Calculated properties

NiZnGaBi (P3m1, #156) by RPBE (remark: doubtful: it includes the strain energy of another functional's geometry) -> formation energy per atom 0.1 eV atom⁻¹
La3Pd3As4 (I-43d, #220), Pd-site Zn, 8.33% Zn-doped by GGA-PBEsol -> DOS within ~0.4 eV of EF 0.701 states/eV per atom
MoS2, I substituting for S in a sheet, 7.14% I by HSE03 -> calculated widest band gap in the vicinity of the Fermi level 1.373 eV, calculated E_gap (HOMO-LUMO) 0.000 eV, net magnetic moment of the simulation cell (spin only) 1 Bohr magnetons, max. atomic spin moment ms 0.353 Bohr magnetons
WMoS2Se2 (P3m1, #156), Mo-site Sc, 1 out of 4 by PBE+D3(BJ) -> energy of substitution 0.3 eV
HfTiV2O8 (Immm) by GGA-PBE -> net magnetization 0.2 μ_B/atom
(11-20)-oriented Ge3C surface (P-6m2, #187), 7.2 Å thick by GGA-PBE (remark: doubtful: it includes the strain energy of another functional's geometry) -> γ_surf -0.1 J m⁻²
CaCo2As2 (I4/mmm, #139) by r²SCAN (remark: doubtful: it includes the strain energy of another functional's geometry) -> formation energy per atom -0.6 eV atom⁻¹
CsRb2Sn3I9 (P-3m1) by GGA-PBE -> ρ_calc 4.057 g/cc, mean NN distance 3.384 Å, a 8.861 Å, lattice constant c 10.85 Å, average bond length from Cs to its 12 closest atoms 4.441 Å, average bond length from Rb to its 12 closest atoms 4.424 Å